formula	case	functional	remark	initial-state O 1s binding-energy shift (relative to its element's mean in the defect-free film) [eV]	initial-state O 1s binding-energy shift (relative to the same atom without the defect) [eV]
non-crystalline InGaZnO4	O atom (of a hydroxyl; neighbours Ga at 1.89 Å (which has 4 O), Ga at 1.92 Å (4 O); H at 1.003 Å; 1.0 Å from the defect) at interstitial H (charge -1; as a hydroxyl; nearest metals Ga at 2.3 Å, In at 2.4 Å, Ga at 2.4 Å, Ga at 2.6 Å and In at 3.0 Å)	r²SCAN	not checked against measurements; a learned potential made the glass; metals trap two of the electrons, and in HSE06 such forms are almost never as stable as charge +1; includes a lasting rearrangement of the glass; without the cell's charged background, about 0.2 eV higher per unit of positive charge; with the core hole its sign may differ	0.74	0.92